Calculated properties

BaSn2Te3 in P-3m1, (10-10) surface, 15.9 Å film by optB88-vdW => VBM depth below vacuum 4.64 eV
Mg2SSe in I-42d, (110) surface, 12.3 Å film by HISS => VBM depth below vacuum 7.22 eV
rhombohedral K₄HgP₂ in #166, (112̄0) face, film thickness 5.6 Å by WC => VBM depth below vacuum 1.51 eV
orthorhombic Mg₂TaN₃ in #36, (100) face, film thickness 5.1 Å by rev-vdW-DF2 => VBM depth below vacuum 4.70 eV
monoclinic Ag₂CdGeSeTe₃ in #8, (010) face, film thickness 4.4 Å by HSE06 => VBM depth below vacuum 5.75 eV
In₃GaSe₃S, neutral antisite S on the In sublattice (next to 1 Ga and 3 Se) in a sheet, periodic cell with 32 atoms by r2SCAN+D3(BJ)-ATM (remark: doubtful) => VBM depth below vacuum 5.98 eV
HfSnO4, (001) film, about 10 Å thick (on the ordered crystal's own axes), with S for the outermost O by HSE06 => VBM depth below vacuum 7.30 eV
monoclinic Pb₇S₃Se₄ in #12, (100) face, film thickness 8.6 Å by r2SCAN => VBM depth below vacuum 4.65 eV